DyNiBi (space group F-43m), Te on Bi's site | r2SCAN with HSE06 band edges (remark: 4f levels left out) | transition level above valence band (+1/0) 0.29 eV | transition level below conduction band (+1/0) 0.02 eV
ZnSrAsF (space group P4/nmm), cobalt on the zinc site | HSE06 hybrid DFT | transition level above valence band (0/-1) 0.85 eV | transition level below conduction band (0/-1) 0.66 eV
AgCu2NbSe4 (space group P-42m), Sr on Ag's site | HSE06 hybrid DFT | transition level above valence band (+1/0) 1.64 eV | transition level below conduction band (+1/0) 0.38 eV
LiGaSi2O6 (space group C2/c), Si on Ga's site | r2SCAN with HSE06 band edges (remark: further charges may be stable; The perfect crystal gains by a distortion that a defect or a carrier set off in another calculation, so it is probably unstable at 0 K, and these numbers are for the undistorted form) | transition level above valence band (+1/0) 5.38 eV | transition level below conduction band (+1/0) 1.14 eV
PdGeS3 (space group C2/m), palladium-site vacancy | r2SCAN+rVV10 with HSE06 band edges | transition level above valence band (-1/-2) 1.44 eV | transition level below conduction band (-1/-2) 0.78 eV
beta-Si3N4, nitrogen-site vacancy next to interstitial hydrogen | r2SCAN meta-GGA (remark: v_N–H_i(-4) may not be converged; at or just beyond a band edge in HSE06) | transition level above valence band (-3/-4) 5.32 eV
ferroelectric LiTaO3 (space group R3c), Cl on O's site | r2SCAN with HSE06 band edges (remark: further charges may be stable) | transition level above valence band (+1/0) 4.84 eV | transition level below conduction band (+1/0) 0.54 eV
wurtzite AlN (space group P63mc), S on N's site next to interstitial N | PBE0 | transition level above valence band (+1/0) 1.80 eV
TaY3O7 (space group C222_1), tantalum-on-yttrium antisite defect, site 8c at 0.23 0.27 0.26 | HSE06 hybrid DFT (remark: further charges may be stable) | transition level above valence band (+2/0) 3.91 eV | transition level below conduction band (+2/0) 1.24 eV | transition level above valence band (0/-2) 4.32 eV | transition level below conduction band (0/-2) 0.83 eV | transition level above valence band (-2/-3) 4.33 eV | transition level below conduction band (-2/-3) 0.82 eV
Sn2CdMgAs4 (space group I-4), aluminum on the tin site, site 2b at 0 0 0.5 | HSE06 hybrid DFT | transition level above valence band (0/-1) 0.02 eV | transition level below conduction band (0/-1) 0.82 eV
WYN3 (space group C2/c), native nitrogen interstitial | HSE06 hybrid DFT (remark: further charges may be stable) | transition level above valence band (-1/-3) 3.01 eV | transition level below conduction band (-1/-3) 0.36 eV
In2HgCu2S5 (space group Cm), lanthanum on the mercury site | r2SCAN with HSE06 band edges | transition level above valence band (+1/0) 0.74 eV | transition level below conduction band (+1/0) 0.01 eV
SbAsTeSe2 (space group R3m), fluorine on the selenium site, site 3a at 0 0 0.39 | r2SCAN+rVV10 with HSE06 band edges | transition level above valence band (+1/0) 0.48 eV | transition level below conduction band (+1/0) 0.00 eV
Na2Se3 (space group Pnma), N on Se's site, site 4c at 0.38 0.25 0.2 | HSE06 hybrid DFT | transition level above valence band (0/-1) 1.17 eV | transition level below conduction band (0/-1) 0.23 eV
hexagonal La2O3, nitrogen on the oxygen site next to silicon on the lanthanum site | HSE06 hybrid DFT (remark: N_O–Si_La(+6) may not be converged; N_O–Si_La(+5) may not be converged) | transition level above valence band (+6/+5) 1.28 eV | transition level below conduction band (+6/+5) 4.03 eV
Cu3POSe3 (space group Cm), Br on Se's site, site 4b at 0.03 0.26 0.84 | r2SCAN with HSE06 band edges | transition level above valence band (+1/-1) 0.17 eV | transition level below conduction band (+1/-1) 1.10 eV